| Crystal | Symmetry | Theory | Permittivity at 633 nm (ε1) | Permittivity at 633 nm (ε2) |
|---|---|---|---|---|
| Cu4BaSi2 | #140 | r2SCAN meta-GGA | 4.3 | 9.2 |
| AuPd2Y3 | #123 | r2SCAN meta-GGA | -5.8 | 6.5 |
| IrMgGe | #189 | r2SCAN meta-GGA | 0.27 | 23 |
| LaRh3P | I4mm | r2SCAN meta-GGA | 1.4 | 22 |
| MgAuIn | P-62m | r2SCAN meta-GGA | -20 | 16 |
| InIrNiMg | #216 | r2SCAN meta-GGA | -6.2 | 16 |
| In4AgBa | #63 | r2SCAN meta-GGA | -17 | 18 |
| Zn2Pt3Mg | #123 | r2SCAN meta-GGA | -7.0 | 16 |
| Zn8Ni3Sc3 | #71 | r2SCAN meta-GGA | -11 | 17 |
| Ho2Ni3B6 | Cmmm | r2SCAN meta-GGA | -5.2 | 19 |
| Ba2AgZn | Amm2 | r2SCAN meta-GGA | -7.4 | 7.3 |
| AlInNi4Zr2 | #164 | r2SCAN meta-GGA | 8.2 | 13 |
| Pt2BaGeSb | #11 | r2SCAN meta-GGA | -6.4 | 12 |
| IrY3S2 | #139 | r2SCAN meta-GGA | 6.4 | 5.3 |
| Zn2AgSr | #31 | r2SCAN meta-GGA | -12 | 12 |
| Ca2Zn2Sn | Cmmm | r2SCAN meta-GGA | -10 | 14 |